Simulation summary

Calculations on the aqueous cleavage of the Si-Sn bond of SiF3-SnH3 (a cluster model of SiGeSn) by water (3 further explicit waters, in pure water, associative path) with ωB97M-V/C-PCM//B3LYP-D4 (remark: this method missed its lab check) yield a Gibbs energy of the reactant complex relative to the separated reactants (25 °C) of 23.6 kJ/mol, a Gibbs energy of the first transition state relative to the separated reactants (Si-O forms, 25 °C) of 33.2 kJ/mol, a Gibbs energy of the first intermediate relative to the separated reactants (adduct, 25 °C) of 23.9 kJ/mol, a Gibbs energy of the second intermediate relative to the separated reactants (adduct, 25 °C) of 26.3 kJ/mol, a Gibbs energy of the third transition state relative to the separated reactants (Si-Sn breaks, 25 °C) of 66.6 kJ/mol and a Gibbs energy of the third intermediate relative to the separated reactants (with the bond broken and a new group on the center, 25 °C) of 41.7 kJ/mol. Calculations on the aqueous cleavage of the Si-O bond of SiH-O at a corner of the cage Si4O6, whose other corners bear H (a cluster model of hydrogen silsesquioxane) by HF (3 additional explicit water molecules, 1 M etchant, associative mechanism) with ωB97M-V/SMD//B3LYP-D4 (remark: this method missed its lab check) yield a Gibbs energy of the reactant complex relative to the separated reactants (25 °C) of 33.1 kJ/mol, a Gibbs energy of the first transition state relative to the separated reactants (Si-F forms and H transfer, 25 °C) of 38.7 kJ/mol, a Gibbs energy of the intermediate relative to the separated reactants (adduct, 25 °C) of 24.8 kJ/mol and a Gibbs energy of the product complex relative to the separated reactants (25 °C) of -52.1 kJ/mol. Calculations on the aqueous cleavage of the Si-O bond of SiF2-O in the ring SiF2O(SiH2O) (a cluster model of strained SiO2) by water (3 further explicit waters, in pure water, associative path) with LC-ωPBE-D3(BJ)/SMD//B3LYP-D4 (remark: this method missed its lab check) yield a Gibbs energy of the reactant complex relative to the separated reactants (25 °C) of 25.9 kJ/mol, a Gibbs energy of the first intermediate relative to the separated reactants (adduct, 25 °C) of -37.5 kJ/mol, a Gibbs energy of the second intermediate relative to the separated reactants (adduct, 25 °C) of -42.3 kJ/mol and a Gibbs energy of the product complex relative to the separated reactants (25 °C) of -112.2 kJ/mol. With ωB97M-V/C-PCM//B3LYP-D4, we obtain for the aqueous cleavage of the Sn-O bond of Sn(OH)3-OSn(OH)3 (a cluster model of SnO2) by F⁻ (4 further explicit waters, etchant at 1 mol/L, a path on which the metal first binds the new group) (remark: this method missed its lab check; includes the metal's uptake of water; the metal may hold too few waters; forms with a further bridge, which can be much lower, were left out) a Gibbs energy of the reactant complex relative to the separated reactants (25 °C) of -106.1 kJ/mol, a Gibbs energy of the first transition state relative to the separated reactants (Sn-F forms and 2 H transfers, 25 °C) of -55.4 kJ/mol, a Gibbs energy of the first intermediate relative to the separated reactants (with the bond whole and a new group other than water on the metal, 25 °C) of -83.7 kJ/mol, a Gibbs energy of the second transition state relative to the separated reactants (2 H transfers, 25 °C) of -79.8 kJ/mol, a Gibbs energy of the second intermediate relative to the separated reactants (with the bond whole and a new group other than water on the metal, 25 °C) of -128.4 kJ/mol and a Gibbs energy of the third transition state relative to the separated reactants (Sn-O breaks, 25 °C) of -81.2 kJ/mol. Calculations on HCl-induced Si–O bond scission in Si(CH$_3$)(OH)$_2$–OSiH$_3$ (low-k OSG cluster model) in water (microsolvated by 3 additional H2O, c(preassociated etchant) = 1 mol/L, associative path) with r2SCAN-D4/SMD//B3LYP-D4 (remark: this method missed its lab check) yield a Gibbs energy of the reactant complex relative to the separated reactants (25 °C) of 7.3 kJ/mol, a Gibbs energy of the first transition state relative to the separated reactants (Si-Cl forms and 2 H transfers, 25 °C) of 85.4 kJ/mol, a Gibbs energy of the intermediate relative to the separated reactants (adduct, 25 °C) of 89.5 kJ/mol and a Gibbs energy of the product complex relative to the separated reactants (25 °C) of 55.1 kJ/mol. With PBE0-D3(BJ)/SMD//B3LYP-D4, we obtain for Si nitride Si-N bond cleavage by NH$_2$O⁻ (Si(NHSiH$_3$)$_3$-NH$_2$ cluster, aqueous phase) (3 additional explicit water molecules, 1 M etchant, associative mechanism) (remark: this method missed its lab check) a Gibbs energy of the reactant complex relative to the separated reactants (25 °C) of 13.8 kJ/mol, a Gibbs energy of the first transition state relative to the separated reactants (Si-O forms, 25 °C) of 65.7 kJ/mol, a Gibbs energy of the first intermediate relative to the separated reactants (adduct, 25 °C) of 46.6 kJ/mol, a Gibbs energy of the second transition state relative to the separated reactants (H transfer, 25 °C) of 47.8 kJ/mol, a Gibbs energy of the second intermediate relative to the separated reactants (adduct, 25 °C) of 38.9 kJ/mol and a Gibbs energy of the third transition state relative to the separated reactants (Si-O forms, 25 °C) of 73.8 kJ/mol. With ωB97M-V/C-PCM//B3LYP-D4, we obtain for H$_3$PO$_4$-induced scission of the Si–O linkage of Si(OH)$_3$-OH in the aqueous phase (3 additional explicit water molecules, 1 M etchant, associative mechanism) (remark: this method missed its lab check) a Gibbs energy of the reactant complex relative to the separated reactants (25 °C) of 5.4 kJ/mol, a Gibbs energy of the first transition state relative to the separated reactants (Si-O forms, 25 °C) of 44.4 kJ/mol, a Gibbs energy of the first intermediate relative to the separated reactants (adduct, 25 °C) of 42.0 kJ/mol, a Gibbs energy of the second transition state relative to the separated reactants (H transfer, 25 °C) of 61.5 kJ/mol, a Gibbs energy of the second intermediate relative to the separated reactants (adduct, 25 °C) of 33.7 kJ/mol and a Gibbs energy of the third transition state relative to the separated reactants (Si-O breaks, 25 °C) of 34.9 kJ/mol. Calculations on the aqueous cleavage of the Si-H bond of Si(GeH3)(SiH3)(OH)-H (a cluster model of SiGe) by water (3 further explicit waters, in pure water, direct path with no adduct) with PBE0-D3(BJ)/SMD//B3LYP-D4 (remark: this method missed its lab check) yield a Gibbs energy of the reactant complex relative to the separated reactants (25 °C) of 9.6 kJ/mol, a Gibbs energy of the transition state relative to the separated reactants (Si-O forms, Si-H breaks and 3 H transfers, 25 °C) of 97.7 kJ/mol and a Gibbs energy of the product complex relative to the separated reactants (25 °C) of -55.3 kJ/mol. With ωB97M-V/SMD//B3LYP-D4, we obtain for Si nitride Si-N bond cleavage by H$_2$PO$_4$⁻ (Si(NH$_2$)$_3$-N(SiH$_3$)$_2$ cluster, aqueous phase) (3 additional explicit water molecules, 1 M etchant, associative mechanism) (remark: this method missed its lab check) a Gibbs energy of the reactant complex relative to the separated reactants (25 °C) of 13.0 kJ/mol, a Gibbs energy of the first transition state relative to the separated reactants (Si-O forms, 25 °C) of 38.5 kJ/mol, a Gibbs energy of the first intermediate relative to the separated reactants (adduct, 25 °C) of -12.8 kJ/mol, a Gibbs energy of the second transition state relative to the separated reactants (H transfer, 25 °C) of 17.4 kJ/mol, a Gibbs energy of the second intermediate relative to the separated reactants (adduct, 25 °C) of 12.1 kJ/mol and a Gibbs energy of the third transition state relative to the separated reactants (Si-N breaks, 25 °C) of 14.1 kJ/mol. Calculations on HF-induced Si–C bond scission in Si(OSiH$_3$)(OH)$_2$–CH$_3$ (low-k OSG cluster model) in water (3 additional explicit water molecules, 1 M etchant, associative mechanism) with ωB97M-V/SMD//B3LYP-D4 (remark: this method missed its lab check) yield a Gibbs energy of the reactant complex relative to the separated reactants (25 °C) of 18.7 kJ/mol, a Gibbs energy of the first transition state relative to the separated reactants (Si-F forms and 4 H transfers, 25 °C) of 113.6 kJ/mol, a Gibbs energy of the intermediate relative to the separated reactants (adduct, 25 °C) of 43.2 kJ/mol, a Gibbs energy of the second transition state relative to the separated reactants (Si-C breaks and 3 H transfers, 25 °C) of 162.5 kJ/mol and a Gibbs energy of the product complex relative to the separated reactants (25 °C) of -95.0 kJ/mol. Calculations on H$_3$PO$_4$-assisted hydrolysis of the Si–O bond in the silicon oxynitride cluster model Si(NH$_2$)$_3$-OSiH$_3$ in aqueous solution (3 additional explicit water molecules, 1 M etchant, associative mechanism) with ωB97M-V/C-PCM//B3LYP-D4 (remark: this method missed its lab check) yield a Gibbs energy of the reactant complex relative to the separated reactants (25 °C) of -5.0 kJ/mol, a Gibbs energy of the first transition state relative to the separated reactants (Si-O forms, 25 °C) of 26.2 kJ/mol, a Gibbs energy of the first intermediate relative to the separated reactants (adduct, 25 °C) of 15.3 kJ/mol, a Gibbs energy of the second transition state relative to the separated reactants (H transfer, 25 °C) of 18.6 kJ/mol, a Gibbs energy of the second intermediate relative to the separated reactants (adduct, 25 °C) of 23.7 kJ/mol and a Gibbs energy of the third intermediate relative to the separated reactants (adduct, 25 °C) of -43.2 kJ/mol. Calculations on the aqueous cleavage of the Si-O bond of Si(CH3)2F-OSiH3 (a cluster model of a low-k organosilicate) by OH⁻ (3 further explicit waters, etchant at 1 mol/L, associative path) with ωB97M-V/SMD//B3LYP-D4 (remark: this method missed its lab check) yield a Gibbs energy of the reactant complex relative to the separated reactants (25 °C) of 37.8 kJ/mol, a Gibbs energy of the first transition state relative to the separated reactants (Si-O forms, 25 °C) of 49.1 kJ/mol, a Gibbs energy of the intermediate relative to the separated reactants (adduct, 25 °C) of 19.4 kJ/mol, a Gibbs energy of the second transition state relative to the separated reactants (Si-O breaks, 25 °C) of 27.7 kJ/mol and a Gibbs energy of the product complex relative to the separated reactants (25 °C) of -4.1 kJ/mol. With ωB97M-V/C-PCM//B3LYP-D4, we obtain for the Si–O bond-breaking reaction of the SiO$_2$ model cluster Si(OH)$_2$F-OSiH$_3$ with HF and HCl in water (microsolvated by 3 additional H2O, c(preassociated etchant) = 1 mol/L, associative path) (remark: this method missed its lab check) a Gibbs energy of the reactant complex relative to the separated reactants (25 °C) of 18.7 kJ/mol, a Gibbs energy of the first transition state relative to the separated reactants (Si-F forms and H transfer, 25 °C) of 51.3 kJ/mol, a Gibbs energy of the first intermediate relative to the separated reactants (adduct, 25 °C) of 31.4 kJ/mol, a Gibbs energy of the second transition state relative to the separated reactants (H transfer, 25 °C) of 34.1 kJ/mol, a Gibbs energy of the second intermediate relative to the separated reactants (adduct, 25 °C) of 33.1 kJ/mol and a Gibbs energy of the product complex relative to the separated reactants (25 °C) of 9.0 kJ/mol. With r2SCAN-D4/SMD//B3LYP-D4, we obtain for the attack of HF(aq) that breaks the Si–N bond of Si(NHSiH$_3$)(NH$_2$)$_2$-NHSiH$_3$ (a cluster representing silicon nitride) (3 additional explicit water molecules, 1 M etchant, associative mechanism) (remark: this method missed its lab check) a Gibbs energy of the reactant complex relative to the separated reactants (25 °C) of -2.3 kJ/mol, a Gibbs energy of the first transition state relative to the separated reactants (Si-F forms, 25 °C) of 11.5 kJ/mol, a Gibbs energy of the first intermediate relative to the separated reactants (adduct, 25 °C) of -50.0 kJ/mol, a Gibbs energy of the second intermediate relative to the separated reactants (adduct, 25 °C) of 9.1 kJ/mol, a Gibbs energy of the third intermediate relative to the separated reactants (adduct, 25 °C) of -11.3 kJ/mol and a Gibbs energy of the product complex relative to the separated reactants (25 °C) of -78.9 kJ/mol. With r2SCAN-D4/SMD//B3LYP-D4, we obtain for the aqueous oxidation of the Si-H bond of Si(SiH3)(PH2)(OH)-H (a cluster model of silicon with phosphorus) by peracetic acid (3 further explicit waters, etchant at 1 mol/L, multistep oxidation) (remark: this method missed its lab check) a Gibbs energy of the reactant complex relative to the separated reactants (25 °C) of 15.8 kJ/mol, a Gibbs energy of the first transition state relative to the separated reactants (Si-O forms and 2 H transfers, 25 °C) of 62.1 kJ/mol, a Gibbs energy of the intermediate relative to the separated reactants (adduct, 25 °C) of 57.9 kJ/mol, a Gibbs energy of the second transition state relative to the separated reactants (H-O forms, Si-H breaks, O-O breaks and H transfer, 25 °C) of 60.2 kJ/mol and a Gibbs energy of the product complex relative to the separated reactants (25 °C) of -420.2 kJ/mol. With ωB97M-V/C-PCM//B3LYP-D4, we obtain for the aqueous cleavage of the Si-H bond of Si(NH2)3-H (a cluster model of hydrogen-rich nitride or polysilazane) by water (3 additional explicit water molecules, pure water, associative mechanism) (remark: this method missed its lab check) a Gibbs energy of the reactant complex relative to the separated reactants (25 °C) of 22.4 kJ/mol, a Gibbs energy of the first transition state relative to the separated reactants (Si-O forms and H transfer, 25 °C) of 75.9 kJ/mol, a Gibbs energy of the first intermediate relative to the separated reactants (adduct, 25 °C) of -2.8 kJ/mol, a Gibbs energy of the second transition state relative to the separated reactants (Si-O forms and 2 H transfers, 25 °C) of 67.8 kJ/mol, a Gibbs energy of the second intermediate relative to the separated reactants (adduct, 25 °C) of -8.5 kJ/mol and a Gibbs energy of the third transition state relative to the separated reactants (Si-H breaks, 25 °C) of 58.9 kJ/mol. With ωB97M-V/C-PCM//B3LYP-D4, we obtain for the aqueous-phase reaction of two molecules of HF with the low-k SiCOH model cluster Si(OSiH$_3$)$_3$–CH$_3$ that breaks the Si–C bond (microsolvated by 3 additional H2O, c(preassociated etchant) = 1 mol/L, associative path) (remark: this method missed its lab check) a Gibbs energy of the reactant complex relative to the separated reactants (25 °C) of 39.1 kJ/mol, a Gibbs energy of the first transition state relative to the separated reactants (Si-F forms and H transfer, 25 °C) of 93.4 kJ/mol, a Gibbs energy of the intermediate relative to the separated reactants (adduct, 25 °C) of 84.0 kJ/mol, a Gibbs energy of the second transition state relative to the separated reactants (Si-C breaks and 2 H transfers, 25 °C) of 190.5 kJ/mol and a Gibbs energy of the product complex relative to the separated reactants (25 °C) of -64.3 kJ/mol. With r2SCAN-D4/SMD//B3LYP-D4, we obtain for aqueous Si-O scission with H$_2$SO$_4$ as the etching species (Si(OH)$_3$-OSiH$_3$ cluster for SiO$_2$) (microsolvated by 3 additional H2O, c(preassociated etchant) = 1 mol/L, associative path) (remark: this method missed its lab check) a Gibbs energy of the reactant complex relative to the separated reactants (25 °C) of 9.0 kJ/mol, a Gibbs energy of the intermediate relative to the separated reactants (adduct, 25 °C) of 61.3 kJ/mol, a Gibbs energy of the second transition state relative to the separated reactants (Si-O breaks, 25 °C) of 66.5 kJ/mol and a Gibbs energy of the product complex relative to the separated reactants (25 °C) of 33.1 kJ/mol. Calculations on the aqueous cleavage of the Si-N bond of Si(NH2)F2-NH2 (a cluster model of silicon nitride) by OH⁻ (3 further explicit waters, etchant at 1 mol/L, associative path) with ωB97M-V/SMD//B3LYP-D4 (remark: this method missed its lab check) yield a Gibbs energy of the reactant complex relative to the separated reactants (25 °C) of 34.3 kJ/mol, a Gibbs energy of the first transition state relative to the separated reactants (Si-O forms and H transfer, 25 °C) of 42.3 kJ/mol, a Gibbs energy of the first intermediate relative to the separated reactants (adduct, 25 °C) of -37.2 kJ/mol, a Gibbs energy of the second transition state relative to the separated reactants (H transfer, 25 °C) of -14.5 kJ/mol, a Gibbs energy of the second intermediate relative to the separated reactants (adduct, 25 °C) of -23.3 kJ/mol and a Gibbs energy of the third transition state relative to the separated reactants (Si-N breaks and H transfer, 25 °C) of -17.2 kJ/mol. Calculations on the aqueous cleavage of the Ge-H bond of Ge(GeH3)F2-H (a cluster model of germanium) by HF (3 further explicit waters, etchant at 1 mol/L, associative path) with PBE0-D3(BJ)/SMD//B3LYP-D4 (remark: this method missed its lab check) yield a Gibbs energy of the reactant complex relative to the separated reactants (25 °C) of 26.1 kJ/mol, a Gibbs energy of the first transition state relative to the separated reactants (Ge-F forms and H transfer, 25 °C) of 28.7 kJ/mol, a Gibbs energy of the intermediate relative to the separated reactants (adduct, 25 °C) of 28.2 kJ/mol, a Gibbs energy of the second transition state relative to the separated reactants (Ge-H breaks and H transfer, 25 °C) of 109.8 kJ/mol and a Gibbs energy of the product complex relative to the separated reactants (25 °C) of 6.3 kJ/mol. With ωB97M-V/SMD//B3LYP-D4, we obtain for the oxidation of the Ge–Si bond in the SiGe cluster model Ge(SiH$_3$)(OH)$_2$-SiH$_3$ by HOCl in aqueous solution (1 M etchant, +3 explicit H2O, multi-step oxidation) (remark: this method missed its lab check) a Gibbs energy of the reactant complex relative to the separated reactants (25 °C) of 14.6 kJ/mol, a Gibbs energy of the first transition state relative to the separated reactants (Si-O forms and 2 H transfers, 25 °C) of 63.0 kJ/mol, a Gibbs energy of the first intermediate relative to the separated reactants (with the bond whole, 25 °C) of 42.5 kJ/mol, a Gibbs energy of the second intermediate relative to the separated reactants (with the bond whole, 25 °C) of 28.2 kJ/mol, a Gibbs energy of the third transition state relative to the separated reactants (Ge-O forms, Ge-Si breaks and O-Cl breaks, 25 °C) of 65.6 kJ/mol and a Gibbs energy of the product complex relative to the separated reactants (25 °C) of -377.5 kJ/mol. Calculations on the aqueous oxidation of the Si-Sn bond of SiF3-SnH3 (a cluster model of SiGeSn) by HO2⁻ (3 further explicit waters, etchant at 1 mol/L, multistep oxidation) with LC-ωPBE-D3(BJ)/SMD//B3LYP-D4 (remark: this method missed its lab check) yield a Gibbs energy of the reactant complex relative to the separated reactants (25 °C) of 19.5 kJ/mol, a Gibbs energy of the first transition state relative to the separated reactants (Si-O forms and H transfer, 25 °C) of 22.2 kJ/mol, a Gibbs energy of the first intermediate relative to the separated reactants (adduct, 25 °C) of -56.1 kJ/mol, a Gibbs energy of the second transition state relative to the separated reactants (Si-Sn breaks, 25 °C) of -15.8 kJ/mol, a Gibbs energy of the second intermediate relative to the separated reactants (with the bond broken and a new group on the center, 25 °C) of -34.8 kJ/mol and a Gibbs energy of the third intermediate relative to the separated reactants (with the bond broken and a new group on the center, 25 °C) of -26.2 kJ/mol. With PBE0-D3(BJ)/SMD//B3LYP-D4, we obtain for Si-Si oxidation in the SiH$_2$(SiH$_3$)-SiH$_3$ silicon cluster model by HOCl(aq) (extra explicit H2O: 3, etchant: 1 mol/L, mechanism: one-step oxidation) (remark: this method missed its lab check) a Gibbs energy of the reactant complex relative to the separated reactants (25 °C) of 29.4 kJ/mol, a Gibbs energy of the transition state relative to the separated reactants (2 Si-O bonds form, Si-Si breaks, O-Cl breaks and 2 H transfers, 25 °C) of 96.9 kJ/mol and a Gibbs energy of the product complex relative to the separated reactants (25 °C) of -378.6 kJ/mol. With ωB97M-V/C-PCM//B3LYP-D4, we obtain for the aqueous cleavage of the Si-H bond of Si(BH3⁻)(SiH3)(OH)-H (a cluster model of silicon with boron) by OH⁻ (3 additional explicit water molecules, 1 M etchant, associative mechanism) (remark: this method missed its lab check; continuum solvation is poor at so high a charge) a Gibbs energy of the reactant complex relative to the separated reactants (25 °C) of 21.7 kJ/mol, a Gibbs energy of the first transition state relative to the separated reactants (Si-O forms, 25 °C) of 71.5 kJ/mol, a Gibbs energy of the first intermediate relative to the separated reactants (adduct, 25 °C) of 66.9 kJ/mol, a Gibbs energy of the second transition state relative to the separated reactants (Si-H breaks, 25 °C) of 74.6 kJ/mol, a Gibbs energy of the second intermediate relative to the separated reactants (with the bond broken and a new group on the center, 25 °C) of 28.1 kJ/mol and a Gibbs energy of the third transition state relative to the separated reactants (H transfer, 25 °C) of 31.6 kJ/mol.